First-principles data

compound; symmetry; functional; atomic volume [Å³ per atom]
MoCoSi; F-43m; DFT (PBEsol); 13.8
SrAg2Te2; I4/mmm, #139; BEEF-vdW; 29.1